At the optB88-vdW on rev-vdW-DF2 geometries level, an ordered monolayer of the phosphonic acid C7H9O3P (R-PO(OH)2 → RPO3H* + ½ H2, R = benzyl) on bare Mo(110) (3.58 molecules per nm², 1 per cell) (remark: not checked against measurements) shows a ΔE_rxn per molecule (vs uncoated surface + gas, negative if favourable) of -3.33 eV.
According to DD-PBE0 on HSE06 geometries, the calcium–carbon complex (Ca_Al–C_N) in w-aluminum nitride (charge +1, spin 1/2, about Cs symmetry, nucleus: N with 3 Al at 1.90 to 1.94 Å and 1 Ca at 2.23 Å, with the most spin) (remark: this charge is never the stable one) has a ¹⁴N isotropic hyperfine coupling constant of 21.8 MHz, a ¹⁴N anisotropic hyperfine constant b (A∥ = a + 2b) of 35.0 MHz, a C_Q(¹⁴N) of 5.10 MHz and a local spin population from Voronoi analysis of 0.738 electrons.